crystal & space group & case & method & remark & result \\
\hline
aqueous cleavage of the Si-Si bond of SiH(OSiH3)(SiH3)-SiH3 (a cluster model of silicon's native oxide) by water (helped by NH3) & - & 1 M etchant, 3 more waters treated explicitly, associative channel & LC-ωPBE-D3(BJ)/SMD//B3LYP-D4 & this method missed its lab check & Gibbs energy barrier at 25 °C (largest rise from the reactants or any minimum reached first) 64.2 kJ/mol; log10 of the Eyring rate per bond in s⁻¹ (25 °C, 1 mol/L of etchant) 1.5 \\
α-quartz SiO2 & P3221 & Sn on Si's site next to interstitial F, in its lowest form at each charge & HSE06 & the supercell may bias an open shell's anisotropy; it may have changed its form; not checked against measurements & change in formation energy at +2% biaxial strain in the (001) plane (charge 0) -422 meV; change in formation energy at +1% strain under uniaxial stress along [100] in the most favourable orientation (charge 0) -182 meV \\
gaseous VBr3 & - & name: vanadium tribromide & binary-encounter-Bethe (BEB) theory on G0W0 levels//ωB97X-D3(BJ) & not checked against measurements & electron-impact ionization rate coefficient (Maxwellian electrons, kT = 2 eV) 4.6e-16 m³/s; electron-impact ionization rate coefficient (Maxwellian electrons, kT = 3 eV) 4e-15 m³/s; electron-impact ionization rate coefficient (Maxwellian electrons, kT = 5 eV) 2.6e-14 m³/s; electron-impact ionization rate coefficient (Maxwellian electrons, kT = 10 eV) 1.3e-13 m³/s \\
monoclinic HfO2 & #14 & Ca_Hf–F_O complex, charge 0, spin 1/2, on the O site with 3 Hf at a mean 2.08 Å, about C1 symmetry, nucleus: Hf with 7 O at 1.98 to 2.30 Å, 2.12 Å from the atom with the most spin & HSE06 & this charge is never the stable one & net spin on the atom (in its Voronoi cell) -0.012 electrons; net s spin on the atom (in its PAW sphere) -0.001 electrons; net d spin on the atom (in its PAW sphere) -0.012 electrons \\
Rh & #225 & randomly distributed W_Rh substitutional defects, c = 12.0/100 per lattice site & PBEsol & - & shortest distance from W to the nearest W 2.66 Å; shortest distance from W to the nearest Rh 2.56 Å; shortest distance from Rh to the nearest Rh 2.61 Å \\
polar orthorhombic Hf0.5Zr0.5O2 with Ti substituting for 12.5% of the cations & - & (111) film, biaxial strain ε = +2%, one quasi-random cation arrangement in a Hf14Zr14Ti4O64 cell & r²SCAN & not checked against measurements & lattice constant a 5.341 Å; lattice constant b 5.044 Å; lattice constant c 5.081 Å \\
m-ZrO2 & - & N_O–N_O complex, charge +1, spin 1/2, on the O site with 3 Zr at a mean 2.09 Å and the O site with 3 Zr at a mean 2.09 Å, about C1 symmetry, nucleus: N with 1 N at 1.35 Å and 3 Zr at 2.21 to 2.22 Å, part of the defect, 1.35 Å from the atom with the most spin & r2SCAN on HSE06 geometries & in a test radical the isotropic part was over 25% off the all-electron value & isotropic ¹⁴N hyperfine coupling a 10.5 MHz; axial ¹⁴N hyperfine coupling b (A∥ = a + 2b) 13.0 MHz \\
GaP & - & W_Ga defect, charge +1, spin 1, about Td symmetry, nucleus: P with 4 Ga at 2.35 to 2.37 Å, 4.54 Å from the atom with the most spin, mean of 12 alike & r2SCAN on HSE06 geometries & the isotropic part lacks core polarization & isotropic ³¹P hyperfine coupling a 1.95 MHz; axial ³¹P hyperfine coupling b (A∥ = a + 2b) -0.51 MHz \\
non-crystalline In-Ga oxide of metal composition In:Ga = 1:1 & - & O atom (neighbours Ga at 1.80 Å (which has 4 O), In at 2.07 Å (6 O), In at 2.20 Å (4 O); 2.87 Å from the defect) at an O vacancy with one H 2.6 Å away (charge -1; as H on metal; the missing O was bonded to 2 In and 1 Ga; the metals nearest to the vacant site are Ga at 1.6 Å, In at 1.9 Å, In at 2.0 Å, Ga at 3.6 Å and In at 3.7 Å) & HSE06 ΔSCF on r2SCAN geometries & not checked against measurements; a learned potential made the glass; metals trap two of the electrons, and in HSE06 such forms are almost never as stable as charge +1; without the cell's charged background, about 0.2 eV higher per unit of positive charge & core-level O 1s binding-energy shift (relative to its element's mean in the defect-free film) 0.14 eV \\
NiSi2 & Fm-3m & dissolved Ga, rich limits set by the pure elements or spontaneous vacancies, ignoring other compounds & r²SCAN & not checked against measurements & equilibrium activation energy of diffusion as an interstitial, from its most stable site (Ni-rich) 6.24 eV; equilibrium activation energy of diffusion as an interstitial, from its most stable site (Si-rich) 6.07 eV \\
Ir(111) (clean) & - & band of the wag of CH2 bonded to C and Ir (mixed with the rock of CH3 bonded to C; one mode per cell) at the reacting site before the step Et* + H* → C2H6 (earlier: C2H6 dissociates at a bond to H), slab model with a cell area of 1.0 nm² & rev-vdW-DF2 & such values missed their lab check in r2SCAN+rVV10 & harmonic wavenumber 1125 cm-1 \\
bilayer of GaSe-type Ga2SeTe (Se-Ga-Ga-Te from the bottom) on ZrSe2 in AbC BccB stacking & - & stacking listed bottom to top, anions in uppercase, layers strained to a common in-plane lattice constant & HSE06-D3(BJ) on r2SCAN+rVV10 geometries & not checked against measurements; sensitive to the layer spacing, which this method didn't relax & energy relative to AbC AbbA stacking 30.48 meV per unit cell \\
zinc blende GaN with Cr on 25% of the cation sites & - & stress-free, one quasi-random Ga36Cr12N48 cell & HSE06 on r2SCAN+rVV10 geometries & not checked against measurements; a structure has almost no gap, so the k-mesh may be too coarse & energy relative to the wurtzite phase 3.1 meV per formula unit \\
zircon-type ZrSiO4 & - & V_O–V_Si complex, charge -1, spin 1/2, about C1 symmetry, nucleus: Si with 4 O at 1.62 to 1.63 Å, 3.74 Å from the atom with the most spin & HSE06 & this charge is never the stable one; the isotropic part lacks core polarization & principal ²⁹Si hyperfine value (smallest in size) -21.7 MHz; principal ²⁹Si hyperfine value (middle in size) -21.9 MHz; principal ²⁹Si hyperfine value (largest in size) -30.0 MHz \\
amorphous In-Ga-Zn oxide (In:Ga:Zn = 2:1:2) & - & O atom (bonded to 3 In and 1 Zn at 2.03 to 2.40 Å), defect-free, quenched sample 7 & HSE06 on r2SCAN geometries & such values missed their lab check; a learned potential made the glass & quadrupole coupling C_Q of ¹⁷O 5.10 MHz \\
ZnInGaO4 & R3m & Mn on Zn's site, ordered model, charge +1, 4 unpaired electrons, no free-carrier scattering, 1e20 defects/cm³, averaged over directions & r2SCAN + T-matrix and Boltzmann transport & this method missed its lab check on dopants that give free carriers; leaves out scattering by the defect's spin or reorientation; the real, disordered material conducts heat much less well & lattice thermal conductivity at 300 K (with only the defect's mass change) 23.8 W/(m K) \\
fluorinated (111) surface of bixbyite Y2O3 (9.3 F per nm²) & - & etch step *YF3 + *O + HF(g) + H2O(g) → *YF3-F + *O-H + H2O(g) (HF splitting its H-F bond over YF3 and O, with H2O as the proton's relay), lateral cell size: 1.94 nm² & HSE06-D3(BJ)//r2SCAN+rVV10 & not checked against measurements; the surface has many forms, and lower ones may exist & activation barrier (from the adsorbed state) 0.98 eV; transition-state energy (relative to the separated reactants) -0.44 eV; reverse barrier (from the adsorbed products) 0.55 eV \\
non-crystalline Ga-Zn oxide of metal composition Ga:Zn = 2:1 & - & Ga atom (bonded to 5 O; 3.03 Å from the defect) at interstitial H (charge -1; as a hydroxyl; nearest metals Ga at 2.5 Å, Ga at 2.5 Å, Ga at 2.6 Å, Ga at 3.0 Å and Ga at 3.1 Å) & HSE06 on r2SCAN geometries & such values missed their lab check; a learned potential made the glass; metals trap two of the electrons; includes a lasting rearrangement of the glass & quadrupole coupling C_Q of ⁷¹Ga -15.7 MHz \\
reaction Mo((CH3)3CN)2(N(CH3)2)2* → Mo((CH3)3CN)2(CH3NCH2)(N(CH3)2)* + H* on Si-terminated tetragonal MoSi2(112) precovered with 4.8 Cl per nm² & - & periodic surface cell of 1.65 square nanometres & harmonic transition-state theory on optB88-vdW//rev-vdW-DF2 & the same calculation in rev-vdW-DF2 missed its lab check on clean surfaces' barriers; the surface itself rearranges; the layer rearranges into a higher form than its reference, and a lower one may exist; may be too fast, as any rise to the separated fragments isn't counted & log10 of the forward rate constant in s⁻¹ (200 °C) -4.0; log10 of the forward rate constant in s⁻¹ (300 °C) -1.5; log10 of the forward rate constant in s⁻¹ (400 °C) 0.4 \\
P substituting for Ni at the coincidence interface of Si-terminated NiSi2(111) with Ti-terminated TiN(111) & - & one solute atom per 0.88 nm², matched at 7:12 surface cells, rotated by 10.9°, TiN strained by -2.8% and -2.8% & PBEsol & not checked against measurements; an idealized interface, with no sites tried inside the TiN & segregation energy from a substitutional site in bulk NiSi2 (negative if bound) (most stable site) -1.61 eV \\
otherwise hydrogen-covered silicon (110) face & - & band of the bend of SiH bonded to three Si (4 modes per cell) beside the reacting site before the step PH3(g) → PH2* + H* (at two bonded surface atoms (bare Si and bare Si)), slab model with a cell area of 1.3 nm² & r2SCAN+rVV10 & - & harmonic wavenumber (intensity-weighted mean) 626 cm-1; harmonic wavenumber with D in place of H 468 cm-1 \\
MgO & Fm-3m & N on O's site next to a vacancy of O, charge 0, spin 1/2, about C2v symmetry, nucleus: O with 6 Mg at 2.09 to 2.13 Å, 2.09 Å from the atom with the most spin, mean of 4 alike & r2SCAN on HSE06 geometries & - & quadrupole coupling eQVzz/h of ¹⁷O -0.57 MHz; net spin on the atom (in its Voronoi cell) 0.021 electrons \\
hydroxylated hexagonal La2O3(0001), with 10.0 OH per nm² & - & etch step *La + *OH + HCl(g) → *La-Cl + H2O(g) (HCl turning OH into H2O), lateral cell size: 1.20 nm² & r2SCAN+rVV10 & the surface has many forms, and lower ones may exist; the surface is metastable, as it has a lower form & calculated gap of the thin slab with its surface states (before the step) 3.76 eV; calculated gap of the thin slab with its surface states (after the step, with any gaseous product gone) 3.94 eV \\
amorphous In-Ga-Zn oxide (In:Ga:Zn = 1:3:6) & - & In atom (bonded to 6 O; 3.86 Å from the defect) at an O vacancy (charge 0; the missing O was bonded to 1 Ga and 3 Zn; nearest metals Zn at 1.7 Å, Zn at 1.7 Å, Zn at 1.9 Å, Ga at 2.1 Å and Ga at 3.3 Å) & r²SCAN & such values missed their lab check, which had only other elements; a learned potential made the glass & quadrupole coupling C_Q of ¹¹⁵In 178 MHz; field-gradient asymmetry η 0.29 \\